DFT results

Q: What does DFT (r2SCAN) give for substitutional Ti on the Al site at the Σ5 (210)[001] symmetric tilt grain boundary in L1₂-ordered Al3Sc (substituting on the most compressed Al site, one solute atom per 1.12 nm²) (remark: not checked against measurements)?
A: The segregation energy relative to a substitutional site in bulk Al3Sc (negative = favorable segregation) is -0.32 eV.